Computed values

With HSE06 ΔSCF on r2SCAN+rVV10 geometries, we obtain for a Hf atom (in C7H12HfNO; bonded to O, N and 5 C, and to 3 O of the surface) of the adsorbed product of the step O-Hf(C5H5)(NMe2)2* + H2O → O-Hf(C5H5)(NMe2)(OH)* + HNMe2 (earlier: HfCp(NMe2)3 binds at O-H and loses NMe2 as HNMe2) on hydroxylated monoclinic HfO2(001), with 7.6 bridging OH per nm² (coverage 0.95 per nm²) (remark: its lab check passed, but had no case like this; its calibration, in a metal, may not carry over; the product may have lower forms; less sure for a transition metal in a compound) a Hf 4f7/2 core ionization energy (relative to the vacuum level of the surface with no adsorbate, calibrated using one experimental peak) of 21.53 eV.